DFT results

Crystal & Case & Theory & Remark & Result \\
\hline
subsurface hydrogen occupying an interstitial position in W(100) & most stable subsurface site within 2.15 Å of the surface, 1.2 H per nm² & BEEF-vdW on rescaled rev-vdW-DF2 geometries & the same calculation in rev-vdW-DF2 missed its lab check on pure metals & E$_{abs}$(H) vs. ½ H$_{2}$(g) (exothermic if < 0) 0.94 eV; energy relative to adsorbed H 1.72 eV \\
isolated Ag adatom on Ru(10$\bar{1}$0) & - & PBEsol & - & d(ad–Ru), shortest, most stable site 2.73 angstrom; adatom height at the lowest-energy site, relative to the outermost atom of the clean surface 1.70 angstrom; Bader charge at the lowest-energy site -0.01 e; magnitude of the adatom's Hirshfeld magnetic moment (spin only) at the lowest-energy site 0.00 μB \\
transition state of the gas-phase ligand exchange Cu(dmap)2 + SiH(CH3)3 → CuH(dmap) + Si(CH3)3(OCH(CH2N(CH3)2)(CH3)) & doublet path; dmap: 1-dimethylamino-2-propoxide & ωB97X-D3(BJ) & - & absolute value of the imaginary frequency 90 cm-1; additional inter-reactant Cu–Si bond distance 2.77 angstrom; Mayer bond order of the extra copper–silicon bond connecting the two reactant fragments 0.29; Hirshfeld group charge Q of the atoms originating from the first reactant 0.20 e; N$_{α}$ − N$_{β}$ on the first reactant fragment 0.91 \\
Mn(CO)4⁺ + CF3 + 2e⁻ channel in electron ionization of gas-phase Mn(CF3)(CO)4 & - & PBE0-D3(BJ)//ωB97X-D3(BJ) & not checked against measurements; a ground state's spin is unsure & 0 K thermochemical threshold energy 9.51 eV \\